DFT results

[r2SCAN] tetragonal TiVNi in P4/nmm, #129: optical dielectric constant (real part, 633 nm) = 3.8, imaginary part of the dielectric function at 633 nm = 25
[r2SCAN] orthorhombic V3W2Mo in Cmmm, #65: optical dielectric constant (real part, 633 nm) = -2.1, imaginary part of the dielectric function at 633 nm = 26
[r2SCAN] orthorhombic La2Ni5Ir5 in Pmmm, #47: optical dielectric constant (real part, 633 nm) = -9.7, imaginary part of the dielectric function at 633 nm = 30
[r2SCAN] tetragonal NiRhCu6 in P4/mmm, #123: optical dielectric constant (real part, 633 nm) = -6.6, imaginary part of the dielectric function at 633 nm = 18
[r2SCAN] monoclinic MgSn5 in C2/m, #12: optical dielectric constant (real part, 633 nm) = -41, imaginary part of the dielectric function at 633 nm = 24
[r2SCAN] orthorhombic Y3Sc2Cu3 in Immm, #71: optical dielectric constant (real part, 633 nm) = -3.8, imaginary part of the dielectric function at 633 nm = 11
[r2SCAN] cubic Ba6Ni25S27 in Pm-3m, #221: optical dielectric constant (real part, 633 nm) = 0.42, imaginary part of the dielectric function at 633 nm = 8.9
[r2SCAN] In5GaSn2 in Pbam: optical dielectric constant (real part, 633 nm) = -42, imaginary part of the dielectric function at 633 nm = 19
[r²SCAN+rVV10] AuScTe2 in Amm2: optical dielectric constant (real part, 633 nm) = 7.0, imaginary part of the dielectric function at 633 nm = 14
[r2SCAN] Ruddlesden–Popper Sr4Ru3O10 in Cmce, #64: optical dielectric constant (real part, 633 nm) = 3.6, imaginary part of the dielectric function at 633 nm = 2.7
[r2SCAN] orthorhombic Y3Al4 in Immm, #71: optical dielectric constant (real part, 633 nm) = -0.54, imaginary part of the dielectric function at 633 nm = 16
[r2SCAN] tetragonal Sr2AuGa7 in P-4m2, #115: optical dielectric constant (real part, 633 nm) = -1.7, imaginary part of the dielectric function at 633 nm = 27